Simulation summary

r²SCAN run on Pt2TiCa (P4/mmm, No. 123) finished: electrons per atom (filled shells, Ti 3d) = 2.8, band centre from the Fermi level (filled shells, Ti 3d) = -2.91 eV, electrons per atom (filled shells, Pt 5d) = 9.1, band centre from the Fermi level (filled shells, Pt 5d) = -3.62 eV
r²SCAN run on CoSc3 (Pnma, No. 62) finished: electrons per atom (filled shells, Sc 3d) = 1.9, band centre from the Fermi level (filled shells, Sc 3d) = -1.33 eV, electrons per atom (filled shells, Co 3d) = 8.0, band centre from the Fermi level (filled shells, Co 3d) = -1.80 eV
r²SCAN run on In6TeO12 (R-3) finished: electrons per atom (filled shells, In 5s) = 0.5, band centre from the valence band top (filled shells, In 5s) = -4.50 eV, electrons per atom (filled shells, In 5p) = 0.7, band centre from the valence band top (filled shells, In 5p) = -2.82 eV, electrons per atom (filled shells, Te 5s) = 0.7, band centre from the valence band top (filled shells, Te 5s) = -9.04 eV
r²SCAN run on K2PtF6 (P-3m1) finished: electrons per atom (filled shells, K 3p) = 6.0, band centre from the valence band top (filled shells, K 3p) = -10.91 eV, electrons per atom (filled shells, Pt 5d) = 7.4, band centre from the valence band top (filled shells, Pt 5d) = -3.16 eV, electrons per atom (filled shells, F 2p) = 5.6, band centre from the valence band top (filled shells, F 2p) = -3.28 eV
r2SCAN+U run on CeKP4O12 (P21/c, No. 14) finished: electrons per atom (filled shells, K 3p) = 6.0, band centre from the valence band top (filled shells, K 3p) = -13.11 eV, electrons per atom (filled shells, Ce 5d) = 1.0, band centre from the valence band top (filled shells, Ce 5d) = -6.14 eV, electrons per atom (filled shells, Ce 4f) = 1.2, band centre from the valence band top (filled shells, Ce 4f) = -0.21 eV
r2SCAN+rVV10 run on Y8NTe4Se3 (R-3m, No. 166) finished: electrons per atom (filled shells, Y 4d) = 2.0, band centre from the Fermi level (filled shells, Y 4d) = -3.10 eV, electrons per atom (filled shells, N 2p) = 4.1, band centre from the Fermi level (filled shells, N 2p) = -4.10 eV, electrons per atom (filled shells, Te 5s) = 1.6, band centre from the Fermi level (filled shells, Te 5s) = -12.46 eV
r²SCAN run on Pt2Ir (I4/mmm, No. 139) finished: electrons per atom (filled shells, Ir 5d) = 7.9, band centre from the Fermi level (filled shells, Ir 5d) = -3.52 eV, electrons per atom (filled shells, Pt 5d) = 8.9, band centre from the Fermi level (filled shells, Pt 5d) = -3.86 eV
r²SCAN run on Ca6Si5N2 (Pmmn) finished: electrons per atom (filled shells, Si 3p) = 3.3, band centre from the Fermi level (filled shells, Si 3p) = -2.87 eV, electrons per atom (filled shells, N 2p) = 4.7, band centre from the Fermi level (filled shells, N 2p) = -3.67 eV